Computed values

Q: What does SCAN give for Co2Pd (#164)?
A: The DOS within ~0.2 eV of EF is 0.802 states/eV per atom, the average Fermi velocity is 3.895 10⁵ m/s, the spin polarisation near the Fermi level is -65.09 % and the maximum site-projected spin moment is 1.966 μB.

Task: estimate the PBE result for Na2MnCl4 (Pbam) (+1.5% uniaxial strain along [001]).
Answer: net magnetization 0.71 μB/atom

Q: What does rev-vdW-DF2 give for 2H-WTe2 (P63/mmc)?
A: The Hill-averaged shear modulus GH is 33.20 GPa, the Young's modulus E in the Hill approximation is 78.19 GPa, the stiffness matrix element C11 is 133.9 GPa, the stiffness matrix element C12 is 25.87 GPa and the stiffness matrix element C13 is 11.71 GPa.
Experiment gives WTe2 (Pmn21) a Young's modulus of 149.1 GPa (monolayer).

Task: estimate the LAK result for diamond-cubic Ge (Fd-3m) (remark: without LO-TO splitting).
Answer: highest phonon wavenumber at q = 0 (without LO–TO splitting) 290 cm^-1
In the lab, it shows a highest zone-centre phonon of 300.7 cm⁻¹ (diamond, single crystal, 298 K, Raman scattering).